Simulation summary

With r2SCAN, we obtain for Cr2WO6 [P-31m] an incompressibility of 261 GPa.